SiC (P63mc), Sc on Si's site at the C core of the Frank partial of vacancy type, 4H polytype, Burgers vector 1/4[0001], line along ⟨11-20⟩, fault plane (0001), lowest core structure found, one defect per 12.3 Å of line by r2SCAN meta-GGA (remark: not checked against measurements) → ε(+1/0) − E_VBM,bulk at the core 0.90 eV, ε(0/-1) − E_VBM,bulk at the core 1.14 eV, Fermi level above the bulk VBM at which the defect in the bulk changes between charge states 0 and -1 0.24 eV
Ga-Zn-O in the amorphous phase (Ga:Zn at. ratio 2:1), O atom (bonded to 3 Ga; 3.45 Å from the defect) at an O vacancy holding one H (charge -1; as H on metal; the missing O was bonded to 2 Ga and 1 Zn; nearest metals Ga at 1.6 Å, Zn at 1.8 Å, Ga at 3.1 Å, Zn at 3.4 Å and Ga at 3.5 Å) by r2SCAN meta-GGA (remark: not checked against measurements; a learned potential made the glass; metals trap two of the electrons; without the cell's charged background, about 0.2 eV higher per unit of positive charge; with the core hole its sign may differ) → ΔEB(O 1s, initial state) with respect to the pristine-film O average 0.29 eV, initial-state ΔBE(O 1s) vs. the same atom without the defect -0.12 eV
ScAl₇N₈ (scandium aluminum nitride) (Cm), interstitial Si atom (Siᵢ), alloy with ordered site occupancies by r²SCAN with HSE06 band edges (remark: a lower state may be missing; the guest may have taken a host atom's site; a further charge may be stable) → maximum stable charge state 4 e
Ga-Zn-O in the amorphous phase (Ga:Zn at. ratio 5:1), O atom (bonded to 2 Ga and 1 Zn at 1.85 to 1.99 Å), no defects, quench #6 by HSE06 on r²SCAN geometries (remark: such values missed their lab check; a learned potential made the glass) → NQCC C_Q for ¹⁷O 5.16 MHz
Cl out-diffusion at the Si-terminated hex-MoSi₂(101̄1) surface, 1.4 Cl atoms/nm², from the most stable subsurface site within 2.15 Å of the surface to the most stable surface site by BEEF-vdW on rescaled rev-vdW-DF2 geometries (remark: not checked against measurements; metastable, as a structure with a displaced host atom lies over 1 eV lower; a lower route may have been missed; the saddle leads to a state with a displaced host atom; not the effective barrier, as the route passes a lower minimum that would trap the atom) → ETS − EIS without zero-point energy 0.23 eV
free-standing (010) slab of polar orthorhombic (Pca21) ZrO₂ with 6 cation layers, polar axis [001], bare (2×1) slab, 2 Al on Zr sites and 1 oxygen vacancy per 54 Å², dopants in the topmost cation layer by PBEsol on r²SCAN+rVV10 geometries (remark: not checked against measurements) → Al solution energy referenced to α-Al2O3 and m-ZrO₂ 0.265 eV per Al, E_vac offset change vs. undoped film (dopant-side face − far face) -0.52 eV
free-standing ZrO₂ slab (parent phase: monoclinic P21/c, orientation: (1̄11), cation layers: 6), clean surfaces, 1 Be substituting for Zr and 1 O vacancy per 44 Å² cell, dopants in the surface cation layer by r²SCAN+rVV10 (remark: not checked against measurements) → solution energy per Be from wurtzite-type (B4) BeO, precipitating monoclinic ZrO₂ 1.117 eV per Be, E_vac offset change vs. undoped film (dopant-side face − far face) 0.25 eV
In-Ga-O in the amorphous phase (In:Ga at. ratio 1:2), Ga atom (bonded to 5 O; 2.72 Å from the defect) at an O vacancy holding two H (charge +2; as one H on metal and a hydroxyl; the missing O was bonded to 2 In and 1 Ga; nearest metals Ga at 1.9 Å, In at 2.3 Å, In at 2.4 Å, In at 3.4 Å and Ga at 3.5 Å) by r2SCAN meta-GGA (remark: not checked against measurements; a learned potential made the glass; includes a lasting rearrangement of the glass; without the cell's charged background, about 0.2 eV higher per unit of positive charge; with the core hole its sign may differ) → ΔEB(Ga 1s, initial state) with respect to the pristine-film Ga average 0.05 eV, initial-state ΔBE(Ga 1s) vs. the same atom without the defect -0.31 eV
As dangling-bond defect (two Ga back bonds) in the near-interface region of the Al₂O₃/GaAs(001) stack with As-terminated GaAs, 0.7 Å into the GaAs from interface 1, the upper As-terminated (001) face of GaAs against Al2O3, total charge 0, reaction: among the atoms of As-H + H2O, a step that breaks As-H and O-H and forms As-As, Al-O and H-H by HSE06 hybrid DFT (remark: one path at one site in one model; a more direct path may be much lower; not checked against measurements) → forward energy barrier 0.41 eV, energy of the transition state relative to the final state 1.01 eV
Cr-doped orthorhombic Pbcn HfO₂ with 12.5% of cation sites doped and charge-compensating O vacancies on 3.12% of O sites, fully relaxed, single Hf₂₈Cr₄O₆₂ SQS by r²SCAN+rVV10 → volume/cation 35.63 Å³, total magnetic moment of the cell (spin only, ferromagnetic initialization) 12 μ_B
In-Zn-O in the amorphous phase (In:Zn at. ratio 1:5), O atom (bonded to 4 Zn; 3.53 Å from the defect) at an O vacancy (charge +2; the missing O was bonded to 4 Zn; nearest metals Zn at 1.9 Å, Zn at 2.0 Å, Zn at 2.1 Å, Zn at 2.9 Å and Zn at 3.3 Å) by HSE06 on r²SCAN geometries (remark: such values missed their lab check; a learned potential made the glass) → NQCC C_Q for ¹⁷O -2.65 MHz
Cl diffusion along the coincidence interface of Cu(001) with TiN(001), periodic interface cell with 13:9 surface cells, 33.7° between the lattices, TiN strain 1.5% × 1.5% by r2SCAN meta-GGA (remark: this method missed its lab check; an idealized interface) → migration energy of the substitutional chlorine–copper vacancy complex along [110] 0.82 eV, migration energy of the substitutional chlorine–copper vacancy complex along [1̄10] 0.82 eV